DFT results

Ti2NbCo [P4/mmm], (110) face, 4.2 Å thick film
functional: LDA
remark: doubtful: it includes the strain energy of another functional's geometry
specific surface energy: 2.35 J m⁻²

Y3PdZn3Si2 [P-62m], (10-10) face, 11.7 Å thick film
functional: PET-OMat-S (machine-learned potential)
specific surface energy: 1.26 J m⁻²